SrO2 (Cmce), temperature: 600, bands: hse06, carriers: electrons, doping: 21 by AMSET (r²SCAN's bands fitted to HSE06's, with spin-orbit coupling) => n-type carrier mobility at 600 K computed with AMSET 1 cm2/V·s, electron mobility μe at 600 K along the second-highest-mobility axis (AMSET) 0.0 cm2/V·s, fraction of electron scattering due to polar phonons in the pure crystal at 600 K 91 %, 1/τ_POP (electrons, pure crystal, 600 K) 859.3 per ps, AMSET electron mobility at n = 10²¹ cm⁻³ and 600 K 5 cm2/V·s, elec. conductivity at 600 K for ne = 10²¹ cm⁻³ (AMSET) 878 S/cm
Tl₂In₄Ga₄Te₁₉ (No. 81), temperature: 600, carriers: electrons, doping: 19 by AMSET, without screening, in r²SCAN with spin-orbit coupling => n-type carrier mobility at 600 K computed with AMSET 22 cm2/V·s, AMSET-predicted Seebeck coefficient α at 600 K for 10¹⁹ cm⁻³ electron doping -343 μV K⁻¹, maximum n-type power factor at 600 K (AMSET) 6.9 μW/(cm K²)
Tl₂SrPbSi₂Te₆ (No. 163), temperature: 600, bands: hse06, carriers: electrons, doping: 19 by AMSET without the carriers' screening of phonons (r²SCAN's bands fitted to HSE06's, with spin-orbit coupling) => n-type carrier mobility at 600 K computed with AMSET 30 cm2/V·s, electron mobility μe at 600 K along the second-highest-mobility axis (AMSET) 29 cm2/V·s, fraction of electron scattering due to polar phonons in the pure crystal at 600 K 99 %, 1/τ_POP (electrons, pure crystal, 600 K) 177.1 per ps, μe (n = 10¹⁹ cm⁻³, 600 K, AMSET) 28 cm2/V·s, electrical conductivity at an electron concentration of 10¹⁹ cm⁻³ and 600 K (AMSET) 45 S/cm
AgBiSe₂ (No. 227), temperature: 600, bands: hse06, carriers: electrons, doping: 19 by AMSET without the carriers' screening of phonons (r²SCAN's bands fitted to HSE06's, with spin-orbit coupling) => n-type carrier mobility at 600 K computed with AMSET 39 cm2/V·s, electron mobility μe at 600 K along the second-highest-mobility axis (AMSET) 39 cm2/V·s, fraction of electron scattering due to polar phonons in the pure crystal at 600 K 92 %, 1/τ_POP (electrons, pure crystal, 600 K) 108.5 per ps, μe (n = 10¹⁹ cm⁻³, 600 K, AMSET) 37 cm2/V·s, electrical conductivity at an electron concentration of 10¹⁹ cm⁻³ and 600 K (AMSET) 59 S/cm
HgGa₄P₄Se (No. 160) by AMSET without the carriers' screening of phonons (r²SCAN's bands fitted to HSE06's, with spin-orbit coupling) => n-type carrier mobility at 600 K computed with AMSET 168 cm2/V·s, maximum n-type power factor at 600 K (AMSET) 34.6 μW/(cm K²), AMSET-predicted Seebeck coefficient α at 600 K for 10¹⁹ cm⁻³ electron doping -235 μV K⁻¹, ZT at optimal n-type doping (T = 600 K, assumed κL) 0.61, electron mobility μe at 600 K along the second-highest-mobility axis (AMSET) 175 cm2/V·s, 1/τ_POP (electrons, pure crystal, 600 K) 55.4 per ps
BaNiC₂ (No. 76), temperature: 600, bands: hse06, carriers: electrons, doping: 19 by AMSET without the carriers' screening of phonons (r²SCAN's bands fitted to HSE06's, with spin-orbit coupling) => n-type carrier mobility at 600 K computed with AMSET 11 cm2/V·s, electron mobility μe at 600 K along the second-highest-mobility axis (AMSET) 9 cm2/V·s, fraction of electron scattering due to polar phonons in the pure crystal at 600 K 99 %, 1/τ_POP (electrons, pure crystal, 600 K) 111.9 per ps, μe (n = 10¹⁹ cm⁻³, 600 K, AMSET) 10 cm2/V·s, electrical conductivity at an electron concentration of 10¹⁹ cm⁻³ and 600 K (AMSET) 16 S/cm
CuAuO₂ (No. 14), temperature: 600, bands: hse06, carriers: electrons, doping: 19 by AMSET without the carriers' screening of phonons (r²SCAN's bands fitted to HSE06's, with spin-orbit coupling) => n-type carrier mobility at 600 K computed with AMSET 20 cm2/V·s, electron mobility μe at 600 K along the second-highest-mobility axis (AMSET) 13 cm2/V·s, fraction of electron scattering due to polar phonons in the pure crystal at 600 K 86 %, 1/τ_POP (electrons, pure crystal, 600 K) 90.6 per ps, μe (n = 10¹⁹ cm⁻³, 600 K, AMSET) 18 cm2/V·s, electrical conductivity at an electron concentration of 10¹⁹ cm⁻³ and 600 K (AMSET) 28 S/cm
Tl3AsS3 (R3m), temperature: 600, bands: hse06, carriers: electrons, doping: 19 by AMSET without the carriers' screening of phonons (r²SCAN's bands fitted to HSE06's, with spin-orbit coupling) => n-type carrier mobility at 600 K computed with AMSET 12 cm2/V·s, electron mobility μe at 600 K along the second-highest-mobility axis (AMSET) 9 cm2/V·s, fraction of electron scattering due to polar phonons in the pure crystal at 600 K 95 %, 1/τ_POP (electrons, pure crystal, 600 K) 267.1 per ps, μe (n = 10¹⁹ cm⁻³, 600 K, AMSET) 11 cm2/V·s, electrical conductivity at an electron concentration of 10¹⁹ cm⁻³ and 600 K (AMSET) 18 S/cm
Cd3ZnSe4 (P-43m) by AMSET without the carriers' screening of phonons (r²SCAN's bands fitted to HSE06's, with spin-orbit coupling) => n-type carrier mobility at 600 K computed with AMSET 161 cm2/V·s, maximum n-type power factor at 600 K (AMSET) 3.9 μW/(cm K²), AMSET-predicted Seebeck coefficient α at 600 K for 10¹⁹ cm⁻³ electron doping -143 μV K⁻¹, ZT at optimal n-type doping (T = 600 K, assumed κL) 0.20, electron mobility μe at 600 K along the second-highest-mobility axis (AMSET) 161 cm2/V·s, 1/τ_POP (electrons, pure crystal, 600 K) 78.4 per ps
LiAg₃Ni₂O₆ (No. 12), temperature: 600, bands: hse06, carriers: electrons, doping: 19 by AMSET without the carriers' screening of phonons (r²SCAN's bands fitted to HSE06's, with spin-orbit coupling) => n-type carrier mobility at 600 K computed with AMSET 80 cm2/V·s, electron mobility μe at 600 K along the second-highest-mobility axis (AMSET) 91 cm2/V·s, fraction of electron scattering due to polar phonons in the pure crystal at 600 K 95 %, 1/τ_POP (electrons, pure crystal, 600 K) 34.7 per ps, μe (n = 10¹⁹ cm⁻³, 600 K, AMSET) 59 cm2/V·s, electrical conductivity at an electron concentration of 10¹⁹ cm⁻³ and 600 K (AMSET) 94 S/cm
Tl₂CdSiTe₄ (No. 121), temperature: 600, bands: hse06, carriers: electrons, doping: 19 by AMSET without the carriers' screening of phonons (r²SCAN's bands fitted to HSE06's, with spin-orbit coupling) => n-type carrier mobility at 600 K computed with AMSET 13 cm2/V·s, electron mobility μe at 600 K along the second-highest-mobility axis (AMSET) 13 cm2/V·s, fraction of electron scattering due to polar phonons in the pure crystal at 600 K 96 %, 1/τ_POP (electrons, pure crystal, 600 K) 214.4 per ps, μe (n = 10¹⁹ cm⁻³, 600 K, AMSET) 13 cm2/V·s, electrical conductivity at an electron concentration of 10¹⁹ cm⁻³ and 600 K (AMSET) 20 S/cm
InSbSe (Pnma), temperature: 600, bands: hse06, carriers: electrons, doping: 19 by AMSET without the carriers' screening of phonons (r²SCAN's bands fitted to HSE06's, with spin-orbit coupling) => n-type carrier mobility at 600 K computed with AMSET 106 cm2/V·s, electron mobility μe at 600 K along the second-highest-mobility axis (AMSET) 81 cm2/V·s, fraction of electron scattering due to polar phonons in the pure crystal at 600 K 91 %, 1/τ_POP (electrons, pure crystal, 600 K) 61.5 per ps, μe (n = 10¹⁹ cm⁻³, 600 K, AMSET) 84 cm2/V·s, electrical conductivity at an electron concentration of 10¹⁹ cm⁻³ and 600 K (AMSET) 134 S/cm